Simulation summary

HfSi5N8 in I-4, tetragonal, -0.8% strain applied along the [001] axis; PBE0@PBE; computed min. direct gap: 5.597 eV